First-principles data

| crystal | space group | functional | bulk modulus [GPa] |
|---|---|---|---|
| ZnCu2Au | P4/mmm, No. 123 | HSE06 hybrid DFT | 125 |
| CuRhAs | F-43m, No. 216 | vdW-DF3-opt1 | 157 |
| ordered ZrNbSn0.25Ge0.75 | Amm2, No. 38 | PET-OMat-S (machine-learned potential) | 136 |
| ZnBaPH | P3m1, No. 156 | DFT (PBEsol) | 58 |
| Mo3V4Hf | P4/mmm, No. 123 | DFT (PBEsol) | 205 |
| Ga3AgSc2 | P3m1, No. 156 | PET-OMat-S (machine-learned potential) | 80 |
| A15 Mo3Ge | Pm-3n | PET-OMAD-S (machine-learned potential) | 234 |
| Ca3AsIBr2 | P4/mmm, No. 123 | SevenNet-0 (machine-learned potential) | 37 |
| SnY2C | R-3m, No. 166 | DFT (PBEsol) | 83 |
| Y2AgSn | Fm-3m | DFT (PBEsol) | 74 |
| NiPt2Mo | P4/mmm, No. 123 | SevenNet-l3i5 (machine-learned potential) | 202 |
| MoTi | Cmmm, No. 65 | DFT (PBEsol) | 190 |